{"formula": "CdSnP₂ (cadmium tin diphosphide)", "sg": "Pna2₁, orthorhombic", "experiment": "CdSnP2 (I-42d): formation enthalpy -89.8 kJ/mol, or -0.233 eV/atom", "xc": "r²SCAN", "formation energy [eV per atom]": -0.2}
{"formula": "Ti₂NbRe", "sg": "Fm3̄m, cubic", "xc": "r²SCAN", "share of sunlight that a flat surface absorbs [%]": 34, "plasmonic quality −ε1/ε2 at 633 nm": 0.00, "reflectance at 633 nm [%]": 47, "transmittance of daylight through a film 10 nm thick [%]": 27, "contrast of the reflectance between polarisations at 633 nm [points]": 1, "mean ε2 of the transitions between bands from 800 to 2500 nm": 39.7}
{"formula": "ordered WSe₁.₅S₀.₅", "sg": "P6̄m2, hexagonal", "xc": "r²SCAN+D4", "holes' least distance to the next band, among the states near their edge [eV]": 0.64, "hole mass in the lightest direction [mₑ]": 0.49, "holes' distance to the next band at their edge [eV]": 0.64, "mean hole mass within the layers [mₑ]": 0.49}
{"formula": "ThAgPO", "sg": "P4/nmm, tetragonal", "xc": "r²SCAN", "net magnetic moment [μB per atom]": 0.0}